DFT results

t-ZrO2 (P42/nmc), clamped to the polar phase's (011) plane at -3% biaxial strain, in its own lowest orientation by r2SCAN+rVV10 => effective coordination number (ECN) of Zr 6.5, mean bond length at Zr sites 2.140 Å, effective coordination number (ECN) of O 3.2, mean bond length at O sites 2.140 Å